DFT (r2SCAN) run on CaPtGa5 (space group P4/mmm), Zn substituting for Ga (12-fold site), 1 in 20 finished: substitution energy = 0.18 eV
DFT (PBEsol) run on CrGa2Sb2 (010) surface (space group Ibam, #72), 17.5 Å thick film finished: work function = 4.47 eV
r2SCAN+rVV10 run on Pb7S2Se5 (space group C2/m, #12) finished: calculated widest gap near the Fermi level = 0.540 eV, calculated gap between filled and empty levels = 0.540 eV
Stillinger-Weber (force field) run on Hg2ZnSTe2 (space group I-4m2, #119) finished: elastic constant C44 = 21.36 GPa, Poisson's ratio (Hill average) = 0.348, longitudinal speed of sound in a polycrystal = 3.197 km/s, transverse speed of sound in a polycrystal = 1.545 km/s, elastic Debye temperature = 168.6 K